DFT results

* Ba5AuBi2O (P4/mmm): r2SCAN+rVV10 stiffness matrix element C11 66.7 GPa, stiffness matrix element C12 20.3 GPa, stiffness matrix element C13 18.4 GPa, stiffness matrix element C33 63.6 GPa, stiffness matrix element C44 11.0 GPa, stiffness matrix element C66 23.2 GPa
* trigonal Y3As2S (P-3m1): r2SCAN meta-GGA ΔEf -2.0 eV atom⁻¹
* hexagonal Rb3K3Te4S2 (P-62m): r2SCAN+rVV10 S–S nearest-neighbor distance 2.15 Å, Te–Te nearest-neighbor distance 2.78 Å, nearest-neighbour Rb–S distance 3.26 Å, nearest-neighbour K–S distance 3.46 Å
* cubic Tl2Pd2O7 (thallium palladium oxide) (Fd-3m): r2SCAN shifted to the HSE06 gap static refractive index n(0) 2.86, high-frequency dielectric constant 8.17, n at 589 nm 3.13, direct absorption edge (α = 1 μm⁻¹) 3.06 eV, calculated absorption edge offset above Eg 0.51 eV, direct absorption edge (α = 10 μm⁻¹) 3.23 eV
* rhombohedral BaCaSe2 (barium calcium selenide) (R3m): r2SCAN+rVV10 calculated Eg (direct) 2.76 eV
* trigonal SrSn(PO4)2 (P-3): r2SCAN meta-GGA splitting of the top two valence bands 0.00 eV
* triclinic C7H7Cl2NO2S (P-1): r2SCAN+rVV10 shifted to the HSE06 gap static refractive index n(0) 1.76, high-frequency dielectric constant 3.11, n at 589 nm 1.80, long-wavelength refractive-index anisotropy 0.355, birefringence (λ = 589 nm) 0.396, Vd 27
* orthorhombic GaPSe2S2 (P222): r2SCAN+rVV10 number of electrons in occupied 4s states per Ga atom 1.0, occupied Ga 4s band center relative to the valence band maximum -7.50 eV, number of electrons in occupied 4p states per Ga atom 1.7, number of electrons in occupied 3p states per P atom 2.8, number of electrons in occupied 4p states per Se atom 4.4, occupied Se 4p band center relative to the valence band maximum -2.43 eV